Simulation summary

MgCoSn3 (C2/m) was studied in r²SCAN, where its cobalt 3d density of states at the Fermi energy per eV per cobalt atom equals 0.59, its tin 5s density of states at the Fermi energy per eV per tin atom equals 0.038 and its tin 5p density of states at the Fermi energy per eV per tin atom equals 0.31.